Nb<sub>5</sub>TaN<sub>6</sub> [P-62m] by PBEsol (remark: without LO-TO splitting) => top zone-centre optical mode 663 1/cm
V4In3 [P6/mmm], on the lattice of Ti4In3 by PBEsol (remark: doubtful: the pseudopotential, basis or grid may have caused an error; without LO-TO splitting) => top zone-centre optical mode 365 1/cm
In<sub>2</sub>BNSb<sub>2</sub> [Cm] by r2SCAN (remark: without LO-TO splitting) => top zone-centre optical mode 962 1/cm
Li<sub>2</sub>RbBN<sub>2</sub> [I4/mmm] by PBEsol (remark: without LO-TO splitting) => top zone-centre optical mode 1664 1/cm
Cd<sub>3</sub>MgSe<sub>2</sub>Te<sub>2</sub> [Cmm2] by r2SCAN (remark: without LO-TO splitting) => top zone-centre optical mode 268 1/cm
GaAl<sub>2</sub>B<sub>2</sub>P<sub>5</sub> [Cm], uniaxial [010] strain of +3% by r2SCAN (remark: without LO-TO splitting) => top zone-centre optical mode 691 1/cm
ZnPt2In [Pmm2], +1% biaxial strain in the (010) plane by PBEsol (remark: without LO-TO splitting) => top zone-centre optical mode 197 1/cm
AgCuGeS<sub>2</sub>Te [Cm], +3% biaxial strain parallel to (010), zero out-of-plane strain by r2SCAN (remark: without LO-TO splitting) => top zone-centre optical mode 351 1/cm